DFT results

Task: estimate the transition-state theory on r²SCAN+rVV10 result for the reaction O-H* + HfCl4 → O-HfCl3* + HCl on methylated a-SiO2 representing SiOCH, with surface densities of 2.8 nm⁻² for Si-CH3 and 1.4 nm⁻² for OH (1.45 nm² periodic slab, gas held at 10 Pa) (remark: this method missed its lab check on sticking probabilities; one patch of a glass that a learned potential made; the slab may have a lower form).
Answer: Arrhenius activation energy of the reaction from the adsorbed state (250 °C) 0.56 eV, log10 of the prefactor of the reaction from the adsorbed state in s⁻¹ (250 °C) 12.4, log10 of the rate constant of the reaction from the adsorbed state in s⁻¹ (250 °C) 7.0, log10 of the reverse rate constant in s⁻¹ (250 °C) 9.4 and log10 of the reaction probability per collision (250 °C) -1.4